crystal; space group; functional; hole mass (harmonic mean over directions) [m_e]; energy of mixing from SbSeCl and SbSeI in the R-3m structure [meV/atom]
Sb4Se4I3Cl; Cm; HSE06+D3(BJ); 0.391; 5.313